{"compound": "Sr2PrSbO6", "space_group": "P2_1/c", "system": "at 300 K", "method": "r2SCAN", "cubic anharmonicity of the forces at classical thermal amplitudes as a percentage of the harmonic term": 15, "four-phonon percentage of the total scattering rate of heat-carrying phonons": 12, "100 × κC/(κP + κC)": 17}
{"compound": "KScS2", "space_group": "R-3m", "system": "free holes", "method": "r2SCAN with spin–orbit coupling", "Seebeck coefficient α for a doping density of 1e+18/cm³ at 900 K [μV/K]": 693, "Seebeck coefficient α for a doping density of 1e+19/cm³ at 900 K [μV/K]": 495, "Seebeck coefficient α for a doping density of 1e+20/cm³ at 900 K [μV/K]": 300, "Seebeck coefficient α for a doping density of 1e+21/cm³ at 900 K [μV/K]": 122}